With LAK ΔSCF on r²SCAN geometries, we obtain for a Ga atom (neighbours O at 1.83, 1.85, 1.85 and 1.86 Å; nearest metal In at 3.04 Å) in amorphous In-Ga-Zn-O (In:Ga:Zn = 2:2:1) (quenched sample no. 8, free of defects) (remark: not checked against measurements; a learned potential made the glass) a Ga 2p core-level shift (CLS) from the mean Ga binding energy in the pristine film of 0.03 eV.
Calculations on C2H4/c-TaN(100), clean surface, distorted (intact molecule, surface coverage 0.65 nm^-2) with r²SCAN+rVV10 (remark: the thin slab distorts; the surface is metastable, as it has a lower form) yield a net atoms-in-molecules (Bader) charge on the adsorbate of -0.89 e and a Φ(with adsorbate) − Φ(without adsorbate) of 0.24 eV.